Simulation summary

[HSE06 on r2SCAN geometries] amorphous InGaZnO4 (cooled at 3 K/ps), Ga atom (bonded to 5 O; 2.14 Å from the defect) at an O vacancy holding one H (charge +1; as H on metal; the missing O was bonded to 3 Ga; nearest metals Ga at 1.6 Å, Ga at 2.1 Å, Ga at 2.7 Å, Ga at 2.8 Å and In at 3.3 Å) (remark: such values missed their lab check; a learned potential made the glass; includes a lasting rearrangement of the glass): quadrupole coupling C_Q of ⁷¹Ga = -24.9 MHz
[r2SCAN+rVV10] amorphous SiO2 with 4.1 OH/nm², reaction O-H* + Hf(MeCp)2Me(OMe) → O-Hf(MeCp)2(OMe)* + CH4 (Hf(MeCp)2Me(OMe) = methoxo(methyl)bis(methylcyclopentadienyl)hafnium) at a full inhibitor layer of acetic acid (bound by AcOH + OH* → C2H3O2* + H2O; 3.4 per nm²), less one molecule per cell,, lateral cell area: 1.45 nm² (remark: one patch of a glass that a learned potential made; the slab has a lower form): Bader charge of the reacting O atom at the transition state = -1.55 e, Bader charge of the reacting H atom at the transition state = 0.45 e, Bader charge of the reacting Hf atom at the transition state = 2.31 e, Bader charge of the reacting C atom at the transition state = -0.52 e